{"compound": "MnFe₂", "space_group": "Cmcm", "method": "DFT-r2SCAN", "Debye temperature Θ_D from the average sound velocity [K]": 695.4}
{"compound": "AgH₂OCl", "space_group": "Pmma", "method": "DFT-PBEsol", "Debye temperature Θ_D from the average sound velocity [K]": 165.2}
{"compound": "Ni₃Cu₃Ga₂", "space_group": "Pmmm", "method": "DFT-PBEsol", "Debye temperature Θ_D from the average sound velocity [K]": 426.2}
{"compound": "Sc₃S₄", "space_group": "Cmmm", "method": "DFT (LDA)", "Debye temperature Θ_D from the average sound velocity [K]": 526.0}
{"compound": "Mg₂STe", "space_group": "Pmc2₁", "method": "DFT-PBEsol", "Debye temperature Θ_D from the average sound velocity [K]": 229.8}
{"compound": "Ba₇Y₃O₂", "space_group": "Cmmm", "system": "on the lattice of Ba7In3O2", "method": "DFT-PBEsol", "Debye temperature Θ_D from the average sound velocity [K]": 178.8}
{"compound": "BaZnCdGa₂", "space_group": "Imm2", "method": "DFT-r2SCAN", "Debye temperature Θ_D from the average sound velocity [K]": 251.5}
{"compound": "CaSnAs₂O₈", "space_group": "C2/m", "method": "DFT-r2SCAN", "Debye temperature Θ_D from the average sound velocity [K]": 426.8}
{"compound": "Ni₃Au₂Ga₂", "space_group": "C2/m", "system": "on the lattice of Pd3Au2Ga2", "method": "DFT-PBEsol", "Debye temperature Θ_D from the average sound velocity [K]": 145.7}
{"compound": "ZrAuSn", "space_group": "P6̄m2", "method": "PET-OMAD-S (machine-learned potential)", "Debye temperature Θ_D from the average sound velocity [K]": 252.6}
{"compound": "NpIn₃", "space_group": "Pm3̄m", "method": "DFT (LDA)", "Debye temperature Θ_D from the average sound velocity [K]": 254.1}
{"compound": "W₅Al", "space_group": "C2/m", "method": "DFT-PBEsol", "Debye temperature Θ_D from the average sound velocity [K]": 366.6}